First-principles data

Q: What does ωB97M-V//ωB97X-D3(BJ) give for the gas-phase dissociation BCl2(hmds)⁻ → BCl2⁻ + hmds (hmds: bis(trimethylsilyl)amido) (remark: not checked against measurements; the ion is at best metastable; a dipole-bound anion wouldn't show in this basis)?
A: The dissociation energy D_0 is 4.24 eV.

Q: What does ωB97M-V//ωB97X-D3(BJ) give for the gas-phase dissociation PCl2(hmds)⁻ → PCl2⁻ + hmds (hmds: bis(trimethylsilyl)amido) (remark: not checked against measurements)?
A: The dissociation energy D_0 is 3.19 eV.